DFT results

formula; space group; functional; result
Ti5NbCN5; P3m1; HSE03; electronic DOS in a window of about ±0.4 eV centered on the Fermi energy 0.305 states/eV per atom
ZnPtPdSc2; Cm, monoclinic; GGA-PBEsol; "electronic DOS in a window of about ±0.4 eV centered on the Fermi energy 0.649 states/eV per atom; highest phonon frequency at q = 0 for the cell used in the calculation 268.8 1/cm; ΔE_mix vs. Immm Sc2Pd2Zn and Immm Sc2Pt2Zn -7.087 meV/atom"